At the r2SCAN level, Hf32O (space group Pm-3m, #221) (without spin polarization) shows a volume of 21.7 Å³ per atom.
According to r2SCAN, Ag16Cd7TcSi8O32 (space group P1, #1) has a largest atomic moment of 1.82 μB, a magnetisation of 0.00 T and a lead of parallel spins over the best other order of -6 meV per magnetic atom.
According to HSE06, MnO2 (space group I4/m) has a formation energy of -1.63 eV per atom. Experimentally, MnO2 (pyrolusite, P42/mnm) has a formation enthalpy of -520 kJ/mol (298 K).
According to r2SCAN, C14 MgIr2 has a magnetic moment of 0.00 μB per atom.
At the r²SCAN+rVV10 level, Hg8Cd7RhTe8Se8 (space group P1, #1) shows a largest atomic moment of 1.55 μB, a magnetisation of 0.00 T and a lead of parallel spins over the best other order of -19 meV per magnetic atom.
According to r²SCAN+U+rVV10, MnGa2I8 (space group C2/m, #12) has a shear modulus of 6 GPa and a Young's modulus of 15 GPa.
According to DD-RSH-CAM with spin-orbit coupling, chalcopyrite BeSnAs2 has a theoretical band gap of 1.20 eV.
At the r2SCAN level, La2Ti2O7 pyrochlore (elements: metals) shows an energy of the cheapest swap of two unlike atoms of 1.86 eV.
According to r²SCAN+U+rVV10, a (10-17) slab of pyrophanite (MnTiO3) has a surface energy of 1.17 J/m².
According to r2SCAN, a (101) slab of L10-ordered MnGa (remark: on (101), next to Mn) has a barrier to splitting adsorbed H2O in r2SCAN of 1.07 eV, a barrier to splitting gaseous H2O in r2SCAN of 0.70 eV and a transition-state energy for splitting H2O in r2SCAN of 0.701 eV.
According to r2SCAN, Cd3Ta2O8 (space group C2/c, #15) has a magnetic moment of 0.00 μB per atom.
According to r2SCAN, Sr2PdGa3 (space group P-6m2, #187) has a bulk modulus of 51 GPa.
According to r2SCAN, CaAu4Zn2 (space group I4/mmm, #139) has a bulk modulus of 106 GPa.
According to r2SCAN, a (110) slab of HoRh4Si2 (space group Pnma, #62) has a surface energy of 2.00 J/m².
At the HSE06 level, Ba2NdNbO6 (space group C2/m) (remark: 4f levels left out) shows a theoretical least direct gap of 4.59 eV.
At the r2SCAN level, the (100) surface of Y3Si2 (space group P4/mbm) shows a surface energy of 1.29 J/m².